Crystal; Space group; Theory; Formation enthalpy [eV per atom]
Sc2Ge5 (scandium germanide); #74; DFT-r2SCAN; -0.41
intermetallic V2Mn; #139; DFT-r2SCAN; -0.14
HfRuTaO7 (hafnium ruthenium tantalum oxide); #9; r2SCAN+rVV10; -2.58
SrMo2O6 (strontium molybdenum oxide); #148; DFT-r2SCAN; -2.37
OS4SnSr3; #8; DFT-r2SCAN; -1.95
Ti2RuO5 (titanium ruthenium oxide); #47; r2SCAN+U; -2.44
ScAl2N3; P63mc; DFT-r2SCAN; -1.65
intermetallic TaOsIr; #141; DFT-r2SCAN; -0.53
intermetallic Mn2IrPd5; #123; DFT-r2SCAN; -0.27
NiCo3S4; P-3m1; r2SCAN+rVV10; -0.49
RhGa3P2 (rhodium gallium phosphide); #36; r2SCAN+rVV10; -0.32
F2N2OP2; #43; DFT-r2SCAN; -1.63
intermetallic NbInSn; #64; DFT-r2SCAN; -0.08
LaW2As5 (lanthanum tungsten arsenide); #4; r2SCAN+rVV10; -0.43
CaFeRuO4 (calcium iron ruthenium oxide); #11; r2SCAN+U; -1.93
CaGe6Se8Sn; #71; r2SCAN+rVV10; -0.44